Calculated properties

According to r2SCAN-D4//ωB97X-D3(BJ), the polar dissociation of an isolated IrClBr₂ molecule to IrBr₂⁺ and Cl⁻ by electron impact (remark: not checked against measurements; a ground state's spin is unsure) has a thermodynamic energy threshold E_thr at 0 K of 8.60 eV.
At the B2GP-PLYP-D3(BJ)//ωB97X-D3(BJ) level, the gas-phase dissociative electron attachment e⁻ + TeHF → TeF + H⁻ (remark: not checked against measurements) shows a thermodynamic energy threshold E_thr at 0 K of 2.02 eV.